Simulation summary

r2SCAN+SOC gives the neutral point defect Te_{Bi} in trigonal Pt2BiTe3 (P-3m1) (periodic cell with 36 atoms) an electronic DOS in a window of about ±0.4 eV centered on the Fermi energy of 0.372 states/eV per atom.
PBEsol predicts that a (110) slab of tetragonal Cr3Pd2 (I4/mmm) (3.9 Å thick) has an electronic DOS in a window of about ±0.2 eV centered on the Fermi energy of 1.148 states/eV per atom.